formula & space group & case & method & remark & result \\
\hline
TiFe₂Co₂Au & Imm2 & (001) biaxial strain, ε = -1% & DFT (r2SCAN) & doubtful & lowest optical phonon at the zone centre (negative if imaginary) 121.6 cm⁻¹ \\
CH₄ & C2/c & at a pressure of 4 GPa & r2SCAN+D3(BJ) & - & lowest optical phonon at the zone centre (negative if imaginary) 123.7 cm⁻¹ \\
CaReF₆ & R3̄m & lattice fixed to that of SrReF₆ & SevenNet-0+D3(BJ) (machine-learned potential) & doubtful: it relaxed to a cell whose proportions differ from the given one's by over 8% & lowest optical phonon at the zone centre (negative if imaginary) -110.5 cm⁻¹ \\
Mg2SeCl2 & P-3m1 & - & rev-vdW-DF2 & - & lowest optical phonon at the zone centre (negative if imaginary) 93.89 cm⁻¹; mean lattice thermal conductivity at 300 K 4.228 W/(m K); lattice thermal conductivity across the c axis at 300 K 5.768 W/(m K); lattice thermal conductivity along the c axis at 300 K 1.146 W/(m K); mean lattice thermal conductivity at 300 K with a single isotope of each element 4.306 W/(m K) \\
Ga4P2AsSb & P3m1 & - & PET-OMat-S (machine-learned potential) & - & lowest optical phonon at the zone centre (negative if imaginary) 37.61 cm⁻¹ \\
YSI & R3̄m & - & rev-vdW-DF2 & - & lowest optical phonon at the zone centre (negative if imaginary) 50.25 cm⁻¹; mean lattice thermal conductivity at 300 K 1.821 W/(m K); lattice thermal conductivity across the c axis at 300 K 2.408 W/(m K); lattice thermal conductivity along the c axis at 300 K 0.649 W/(m K); mean lattice thermal conductivity at 300 K with a single isotope of each element 1.825 W/(m K) \\
Na3AlP2 & Ibam & - & PET-OMAD-S (machine-learned potential) & - & lowest optical phonon at the zone centre (negative if imaginary) 57.13 cm⁻¹ \\
LaMnPb & P4/nmm & - & SevenNet-0 (machine-learned potential) & not the ground state & lowest optical phonon at the zone centre (negative if imaginary) 42.02 cm⁻¹ \\
Y₆SnGeC₂ & Fm3̄m & - & MACE-MPA-0 (machine-learned potential) & - & lowest optical phonon at the zone centre (negative if imaginary) -29.67 cm⁻¹ \\
Sc₂HfCu & P4/mmm & ε_[001] = -0.5%, uniaxial & DFT (PBEsol) & - & lowest optical phonon at the zone centre (negative if imaginary) 105.9 cm⁻¹ \\
Cs₄SeS₅ & Cm & - & PET-MAD-S 1.6 (machine-learned potential) & - & lowest optical phonon at the zone centre (negative if imaginary) 37.27 cm⁻¹ \\
Sc2HfN3 & Immm & - & PET-OMAD-S (machine-learned potential) & - & lowest optical phonon at the zone centre (negative if imaginary) 188.2 cm⁻¹ \\